Computed values

We ran LDA on a substitutional antimony impurity at the molybdenum site (SbMo) in D019 MoIr3 (1 out of 6) and found that its N(E) within ~0.4 eV of EF is 0.607 states/eV per atom. When the (110) surface of K2GeF6 (Fm-3m) (11.6 Å film) is calculated with HISS, the VBM depth below vacuum is 11.14 eV. We ran MACE-MPA-0 (machine-learned potential) on Sc2NiCu6 (C2/m) (remark: without LO-TO splitting) and found that its maximum zone-center phonon frequency (no LO-TO splitting) is 243 cm-1. We ran HSE on a substitutional chlorine impurity at the selenium site (ClSe) in Cd2HgS2Se (Imm2) (1 out of 5) and found that its calculated maximum gap around the Fermi energy is 1.227 eV and its calculated energy gap between occupied and unoccupied states is 0.000 eV. We ran HSE on the (10-10) surface plane of Nb2V3Fe (P63/mmc) (4.3 Å thin film) and found that its calculated band gap is 0.00 eV. When TiMnGaC (P63mc) is calculated with MACE-MPA-0 (machine-learned potential), the volume is 12.3 Å³ per atom. When ordered ScHf1.5Zr0.5Al3 (Imm2) is calculated with r²SCAN, the formation energy from the elements is -0.43 eV/atom. We ran HSE on the (010) surface plane of HfNiP (Pnma) (7.3 Å thin film) and found that its N(E) within ~0.2 eV of EF is 0.627 states/eV per atom. When a neutral phosphorus self-interstitial (P_i) in LaHfP2 (R-3m) (28-atom supercell) is calculated with r²SCAN, the N(E) within ~0.4 eV of EF is 0.339 states/eV per atom. When MgTi2CuZn2CdSi2 (Amm2) is calculated with SG4, the volume is 15.4 Å³ per atom. When the (100) surface plane of CsRbPdSe2 (Imm2) (11.5 Å thin film) is calculated with HSE (remark: doubtful: it includes the strain energy of another functional's geometry), the surface energy is 0.57 J/m². When U4Ir4TlIn (P4/m) is calculated with LDA, the N(E) within ~0.4 eV of EF is 2.372 states/eV per atom, the spin polarisation near the Fermi level is 17.58 % and the maximum atom-resolved spin moment is 0.427 μB. We ran HSE12s on a neutral iron monovacancy (VFe) in Ta2FeB2 (P4/mbm) (30-atom supercell) and found that its N(E) within ~0.4 eV of EF is 0.224 states/eV per atom, its spin polarisation near the Fermi level is -2.15 %, its net spin magnetisation per cell is 12.21 μB and its maximum atom-resolved spin moment is 3.145 μB. When MnFe2CoNi2 (P4mm) is calculated with r²SCAN (remark: doubtful: it includes the strain energy of another functional's geometry), the formation energy from the elements is 0.05 eV/atom. We ran SG4 on NbW3Se8 (Pmm2) and found that its N(E) within ~0.4 eV of EF is 0.294 states/eV per atom. When a substitutional antimony impurity at the tellurium site (SbTe) (next to 3 Ta) in Hf2TaS4Te2 (P3m1) (1 out of 8) is calculated with MS1, the N(E) within ~0.4 eV of EF is 0.336 states/eV per atom. We ran r2SCAN+rVV10 on a substitutional cadmium impurity at the tin site (CdSn) in α-stannous oxide (1 out of 16) and found that its N(E) within ~0.4 eV of EF is 0.041 states/eV per atom. When a substitutional bromine impurity at the oxygen site (BrO) (site 1 of 3) in Sr2ZnO3 (Pnma) (1 out of 24) is calculated with HSE (remark: doubtful: it includes the strain energy of another functional's geometry), the energy of substitution is 4.52 eV. When a substitutional barium impurity at the cesium site (BaCs) (next to 1 Bi, 4 Cs, 3 Rb and 3 Sb) in Cs4Rb2SbBi (P-6m2) (1 out of 16) is calculated with r²SCAN, the lattice parameter along the a axis is 6.501 Å, the lattice parameter c is 11.91 Å, the doped-site bond distance d_avg, averaged over the 11 nearest neighbours is 4.114 Å and the atomic volume change ΔΩ/Ω0 is -0.441 %. We ran HSE on As substituting for S (site 2 of 2) in Ag2B2S3Se (C2) (1 in 12) (remark: doubtful: it includes the strain energy of another functional's geometry) and found that its energy of substitution is 1.67 eV. When the (110) surface plane of Ti5S4 (I4/m) (13.2 Å thin film) is calculated with HSE (remark: doubtful: it includes the strain energy of another functional's geometry), the surface energy is 0.64 J/m². We ran HSE on a substitutional platinum impurity at the silver site (PtAg) in Ba3MgAg2 (P4/mmm) (1 out of 8) and found that its N(E) within ~0.4 eV of EF is 0.779 states/eV per atom. When the (0001) surface of Ni3In (P63/mmc) (8.3 Å film) is calculated with PBEsol+DMFT, the largest long-lived d-shell local moment in the paramagnetic state is 0.318 μB, the maximum equal-time d-shell moment is 1.012 μB and the m*/m_band is 2.179. We ran GGA-PBEsol on AcCN2F (P21/m) and found that its volume is 14.3 Å³ per atom. When the (101) surface plane of RhCu2Al3 (P4/mmm) (11.4 Å thin film) is calculated with rev-vdW-DF2, the work function Φ is 4.52 eV. When CaCu4P2 (P42/mnm) is calculated with GGA-PBEsol, the N(E) within ~0.4 eV of EF is 0.213 states/eV per atom. We ran GGA-PBEsol on the (100) surface plane of KLiZnO2 (C2/m) (9.3 Å thin film) and found that its VBM depth below vacuum is 2.94 eV. We ran HSE on the (010) surface plane of Ca3Pt4Ga2 (C2/m) (4.2 Å thin film) and found that its work function Φ is 3.47 eV. We ran PET-OMat-S (machine-learned potential) on a neutral Pt vacancy in W3Ru3Pt2 (Pmmm) (32-atom cell, from the pure elements) and found that its ΔEf is 3.83 eV. When the (10-11) surface plane of Ca4Zn2Al (R-3m) (8.7 Å thin film) is calculated with r²SCAN, the N(E) within ~0.2 eV of EF is 0.733 states/eV per atom. When Mn3CrPt12 (Im-3m) is calculated with GGA-PBEsol, the calculated band gap is 0.00 eV. We ran PET-MAD-S 1.6 (machine-learned potential) on ordered Ga0.2In0.8As0.2P0.2Sb0.6 (Pm) and found that its volume is 30.5 Å³ per atom.